Calculations on a Sc-on-Hf substitution paired with a Ta-on-Hf substitution in HZO (HfZrO₄) in Pc, monoclinic (polar orthorhombic phase, Hf and Zr in alternate (001) planes, charge -1, spin 1/2, about C1 symmetry, nucleus: Hf with 7 O at 2.04 to 2.27 Å, 3.79 Å from the atom with the most spin) with PBEsol on HSE06 geometries (remark: hardly checked against measurements for such a metal; the isotropic part lacks core polarization) yield a ¹⁷⁷Hf Fermi contact hyperfine interaction of 2.39 MHz and a dipolar ¹⁷⁷Hf hyperfine coupling constant T (A∥ = a_iso + 2T) of 0.48 MHz.
With PBEsol on HSE06 geometries, we obtain for a S-on-O substitution paired with a Zr-on-Hf substitution in monoclinic hafnia (charge +1, spin 1/2, on the O site with 3 Hf at a mean 2.08 Å, about C1 symmetry, nucleus: Hf with 6 O at 2.06 to 2.18 Å and 1 S at 2.44 Å, 2.44 Å from the atom with the most spin) (remark: this charge is never the stable one; the isotropic part lacks core polarization) a ¹⁷⁷Hf Fermi contact hyperfine interaction of -10.3 MHz and a dipolar ¹⁷⁷Hf hyperfine coupling constant T (A∥ = a_iso + 2T) of -0.51 MHz.